DFT results

Y2CuAl3 (P6_3/mmc, no. 194) was studied in DFT-PBEsol, where its formation energy from the elements equals -0.48 eV atom⁻¹. MnP-type PdSn was studied in DFT-HSE06, where its density of states N(E) averaged over approximately EF ± 0.2 eV equals 0.198 states/eV per atom. Within DFT-r2SCAN, the neutral point defect H_{i} in CdZn6O7 (C2, no. 5) (supercell size: 28 atoms) is found to have a max. displacement of host atoms of 0.293 Å. The point defect Ir_{Co} in RhCo3 (P6_3/mmc, no. 194) (1-in-18 replacement) was studied in DFT-PBEsol, where its density of states N(E) averaged over approximately EF ± 0.4 eV equals 1.214 states/eV per atom, its spin polarization near the Fermi level equals -7.66 %, its total magnetic moment per cell equals 30.81 Bohr magnetons and its maximum atom-resolved spin moment equals 1.724 Bohr magnetons.